First-principles data

[r²SCAN+rVV10] Cu2HgSnSe2S2 (C2): density = 6.14 g/cm³, energy above competing phases = 25 meV/atom, cohesive energy = 3.36 eV/atom
[r²SCAN+rVV10] Zr3HfN2 (#164): density = 8.30 g/cm³, energy above competing phases = 31 meV/atom, cohesive energy = 7.10 eV/atom, states at Fermi level = 0.66 per eV per atom
[r2SCAN] In16O23 (P1), no spin: density = 6.98 g/cm³, cohesive energy = 4.45 eV/atom
[r2SCAN] Sc2Ge3O9 (#193): density = 4.13 g/cm³, energy above competing phases = 175 meV/atom, cohesive energy = 5.63 eV/atom
[r2SCAN] Ti2ReB2 (P4/mbm): density = 9.07 g/cm³, energy above competing phases = -46 meV/atom, cohesive energy = 6.72 eV/atom, states at Fermi level = 0.21 per eV per atom
[r2SCAN] Ti16Ge24Si8F (#1), without spin polarization: density = 6.05 g/cm³, cohesive energy = 4.62 eV/atom, states at Fermi level = 0.32 per eV per atom
[r²SCAN+rVV10] LaGaTe2 (Pmc21): density = 6.31 g/cm³, energy above competing phases = 286 meV/atom, cohesive energy = 4.06 eV/atom, states at Fermi level = 0.14 per eV per atom
[r2SCAN] CuZn3O9P2 (#12): density = 4.66 g/cm³, energy above competing phases = 36 meV/atom, cohesive energy = 4.63 eV/atom
[r²SCAN+rVV10] SnGaTe (#166): density = 5.44 g/cm³, energy above competing phases = 78 meV/atom, cohesive energy = 3.20 eV/atom, states at Fermi level = 0.05 per eV per atom
[PBEsol] Cu3AsTe4 (#121): density = 6.23 g/cm³, energy above competing phases = 46 meV/atom, states at Fermi level = 0.36 per eV per atom
[r2SCAN] ZrO2 (P6222), no spin: density = 2.70 g/cm³, cohesive energy = 7.13 eV/atom; vs expt.: ZrO2 (P21/c): cohesive energy = 7.59 eV per atom (atomization enthalpy at 298 K, from measured heats, thermochemical cycle); ZrO2 (monoclinic, P21/c): density = 5.65 g/cm³
[r2SCAN] Mo2Hf3N3 (#139): density = 12.50 g/cm³, energy above competing phases = -38 meV/atom, cohesive energy = 7.07 eV/atom, states at Fermi level = 0.19 per eV per atom
[r2SCAN] SrBrCl (#62): density = 4.06 g/cm³, energy above competing phases = -15 meV/atom, cohesive energy = 4.13 eV/atom
[r²SCAN+U] Cu7CaSr8F32 (#71): density = 4.33 g/cm³, energy above competing phases = 18 meV/atom
[r²SCAN+D4] alpha-MoHg2O4: density = 8.23 g/cm³, energy above competing phases = -23 meV/atom
[r2SCAN] Sr2Ta5O9 (P4/mmm): density = 9.87 g/cm³, energy above competing phases = 48 meV/atom, cohesive energy = 7.12 eV/atom, states at Fermi level = 0.13 per eV per atom